Calculated properties

[HSE06 hybrid DFT] monoclinic ZrO2, O self-interstitial, charge +1, spin 1/2, about C1 symmetry, nucleus: Zr with 8 O at 2.07 to 2.59 Å, 2.59 Å from the atom with the most spin (remark: this charge is never the stable one; the isotropic part lacks core polarization): ⁹¹Zr anisotropic hyperfine coupling constant b (A∥ = a + 2b) = 0.08 MHz